DFT results

Formula; Case; Method; Remark; Result
gaseous AlCl2(SMe); name: dichloro(methanethiolato)aluminium; CCSD(T)//ωB97X-D3(BJ); not checked against measurements; "vertical ionization potential 9.84 eV; adiabatic ionization potential 9.39 eV; adiabatic electron affinity (AEA) 1.06 eV; E(neutral) − E(anion) at the anion's equilibrium geometry 2.23 eV"
gaseous GaF2Cl; name: chlorodifluorogallium; PBE0-D3(BJ)//ωB97X-D3(BJ); -; vertical ionization potential 12.76 eV
gaseous As2; name: diarsenic; ωB97M-V//ωB97X-D3(BJ); -; "vertical ionization potential 9.50 eV; adiabatic ionization potential 9.37 eV"
gaseous FeI2; name: iron diiodide; PBE0-D3(BJ)//ωB97X-D3(BJ); not checked against measurements; "vertical ionization potential 9.09 eV; adiabatic electron affinity (AEA) 2.24 eV"